Simulation summary

According to r2SCAN, SrLiNaSiO$_{4}$ (I-4) (remark: without LO-TO splitting) has an ω$_{max}$(Γ) of 876 cm-1. According to MACE-MPA-0 (machine-learned potential), YAsTe (P4/nmm) (on the lattice of ScAsTe) (remark: without LO-TO splitting) has an ω$_{max}$(Γ) of 221 cm-1. According to HSE06, CsCdBiCl6 (P312) (remark: without LO-TO splitting) has an ω$_{max}$(Γ) of 250 cm-1. According to PBEsol, intermetallic Ti$_{4}$CuAgAl$_{6}$ (C2/m) (remark: without LO-TO splitting) has an ω$_{max}$(Γ) of 368 cm-1. At the PET-OMAD-S (machine-learned potential) level, intermetallic ZnInCd$_{3}$ (Cm) (on the lattice of ZnInGa3) (remark: without LO-TO splitting) shows an ω$_{max}$(Γ) of 283 cm-1. At the PBEsol level, the radium strontium bromide RaSrBr$_{4}$ (R-3m) (+3% biaxial strain in the (0001) plane, other dimensions held) (remark: without LO-TO splitting) shows an ω$_{max}$(Γ) of 109 cm-1. At the LDA level, CuAu-ordered AlCuSe$_{2}$ (+1.6% uniaxial strain along [110], other dimensions held) (remark: without LO-TO splitting) shows an ω$_{max}$(Γ) of 376 cm-1. At the PBEsol level, AgSnSb (F-43m) (+2.25% uniaxial strain along [001], other dimensions held) (remark: without LO-TO splitting) shows an ω$_{max}$(Γ) of 108 cm-1. According to PBEsol, ordered HfTa$_{1.5}$Nb$_{0.5}$N$_{3}$ (P-6m2) (remark: without LO-TO splitting) has an ω$_{max}$(Γ) of 658 cm-1. At the PET-OMAD-S (machine-learned potential) level, ordered CuGa$_{0.5}$Al$_{0.5}$Se$_{2}$ (I-4) (+5.4% shear strain between [110] and [001]) (remark: without LO-TO splitting) shows an ω$_{max}$(Γ) of 346 cm-1. According to HISS, the potassium sodium bismuth bromide KNa$_{2}$BiBr$_{6}$ (R3) (+1.6% biaxial strain in the (0001) plane, other dimensions held) (remark: without LO-TO splitting) has an ω$_{max}$(Γ) of 164 cm-1. At the BEEF-vdW level, ordered Mg$_{0.25}$Cd$_{0.25}$Zn$_{0.5}$ (I4/mmm) (on the lattice of MgAuZn2) (remark: without LO-TO splitting) shows an ω$_{max}$(Γ) of 252 cm-1. At the PBEsol level, intermetallic Sr$_{2}$Ag$_{3}$In (Cm) (at 3 GPa) (remark: without LO-TO splitting) shows an ω$_{max}$(Γ) of 158 cm-1. According to PBEsol, intermetallic TiV$_{2}$ (Fd-3m) (remark: without LO-TO splitting) has an ω$_{max}$(Γ) of 331 cm-1. At the PBEsol level, the rubidium lead hydride RbPbH$_{2}$ (C2) (remark: without LO-TO splitting) shows an ω$_{max}$(Γ) of 1388 cm-1. At the HSE06+D3(BJ) level, NbOCl$_{2}$Br (C2/m) (at 8 GPa) (remark: without LO-TO splitting) shows an ω$_{max}$(Γ) of 446 cm-1.